Simulation summary

clean TiN(100) surface, reaction [C4H9S]* + Co(CO)3(NO) → [C4H9S]Co(CO)2(NO)* + CO at a full inhibitor layer of butanethiol (bound by BuSH → C4H9S* + ½ H2; 5.6 per nm²), in-plane cell area 1.78 nm² / rev-vdW-DF2//r²SCAN+rVV10 (remark: not checked against measurements; other bonds change too; the reference layer relaxed to a lower form) / ΔE, separated reactants → separated products 2.65 eV